Simulation summary

With r2SCAN, we obtain for a neutral Zn vacancy (8-fold site) in Ba4Zn3 (R-3m) (28-atom cell) an average outward displacement of the defect's nearest neighbors of 0.055 Å and a largest displacement of a host atom of 0.057 Å.

With HSE06, we obtain for Hf$_2$GaAs$_3$ (P$\bar{4}$m2) a DOS within ~0.4 eV of E$_F$ of 0.277 states/eV per atom.

With PET-MAD-S 1.6 (machine-learned potential), we obtain for the neutral point defect Rh$_{\mathrm{Sb}}$ in LaRhNiSnSb (P4/nmm) (30-atom cell, from the pure elements) a formation enthalpy of 2.20 eV.

Calculations on ordered Sc$_{0.125}$In$_{0.875}$N (C2/m) with WC yield a calculated largest eigenvalue gap in the neighborhood of the Fermi level of 0.308 eV and a calculated energy gap between occupied and unoccupied states of 0.308 eV.

Calculations on a (1 0 0) slab of cuprous oxide (Cu$_2$O) (Cmcm) (5.5 Å film) with r²SCAN+D4 yield a surface energy per unit area of 1.27 J/m2.

Calculations on a slab model of the (10$\bar{1}$0) surface of Ta$_2$Fe$_3$Co (about 12 Å thick (on the ordered crystal's own axes)) with HSE03 yield a net magnetic moment μ of 1.42 μB/atom.

With r2SCAN, we obtain for the (111) surface of Mg6In2N (Fm-3m) (20.4 Å film) a surface energy per unit area of 0.63 J/m2.

Calculations on CrZrCN (R3m) with r²SCAN+rVV10 (remark: not the ground state) yield a DOS within ~0.4 eV of E$_F$ of 0.283 states/eV per atom, a spin polarization P close to the Fermi level of 60.06 % and a largest atomic spin magnetic moment of 2.511 Bohr magnetons.